Simulation summary

the gas-phase ligand exchange Ir(CH2CHCHCH2)Cp + AlCl3 → Ir(CH2CHCHCH2)Cl + AlCpCl2 was studied in ωB97X-D3(BJ), where its S(TS) − ΣS(isolated starting reactants) at 298 K and 1 bar for step 1 of 2 on the singlet path equals -177.8 J/(mol K) and its zero-point energy contribution to the transition-state enthalpy relative to the separated reactants (singlet pathway, step 1 of 2) equals 0.5 kJ mol⁻¹.

Within ωB97X-D3(BJ), the homogeneous gas reaction in which RhCl₃ and GeH₄ swap ligands to yield RhHCl₂ and GeH₃Cl (remark: a ground state's spin is unsure) is found to have a S(TS) − ΣS(isolated starting reactants) at 298 K and 1 bar for step 1 of 2 on the singlet path of -149.9 J/(mol K) and a zero-point energy contribution to the transition-state enthalpy relative to the separated reactants (singlet pathway, step 1 of 2) of 8.2 kJ mol⁻¹.

the gas-phase ligand transfer Ta(N(CH₃)₂)5 + SiH₂Cl₂ -> Ta(N(CH₃)₂)4Cl + SiH₂ClN(CH₃)₂ was studied in ωB97X-D3(BJ), where its S(TS) − ΣS(isolated starting reactants) at 298 K and 1 bar for step 2 of 2 on the singlet path equals -234.4 J/(mol K) and its zero-point energy contribution to the transition-state enthalpy relative to the separated reactants (singlet pathway, step 2 of 2) equals 17.4 kJ mol⁻¹.